When Si–Si bond scission by NH2O⁻ in water for the silicon model cluster SiF3–SiH3 (1 M etchant, 3 more waters treated explicitly, associative channel) is calculated with ωB97M-V/SMD//B3LYP-D4 (remark: this method missed its lab check), the Gibbs free energy of the reactant complex relative to the separated reactants at 25 °C is 36.3 kJ/mol, the ΔG(INT1, adduct) at 25 °C relative to separated reactants is -40.5 kJ/mol, the free energy of the second transition state (Si–O bond formation and hydrogen transfer) with respect to the isolated reactants at 25 °C is -17.9 kJ/mol, the relative Gibbs energy of the adduct INT2 (25 °C, separated reactants as zero) is -66.1 kJ/mol, the TS3 free energy vs. free reactants (Si-N bond rupture, 25 °C) is -49.0 kJ/mol and the Gibbs free energy change for forming the third intermediate (adduct) from the isolated reactants at 25 °C is -82.6 kJ/mol.